r²SCAN+rVV10 run on GaAlBN3 in Cc, No. 9, v_{B} (q = 0) center, 36-atom cell, from the pure elements (remark: doubtful: the cell, or its vacuum, may be too small for this result) finished: formation energy = 7.81 eV
DFT-PBEsol run on PtPdTeSe3 in Pc, No. 7, v_{Se} (q = 0) center (site 1 of 3), 24-atom cell, from the pure elements finished: formation energy = 2.01 eV
DFT-PBEsol run on KCN4HO5 in Cc, No. 9, v_{N} (q = 0) center (site 3 of 4), 24-atom cell, from the pure elements finished: formation energy = 2.11 eV
PET-OMat-S (machine-learned potential) run on Li2InAlSe4 in I-42m, neutral In vacancy, 40-atom cell, from the pure elements finished: formation energy = 4.15 eV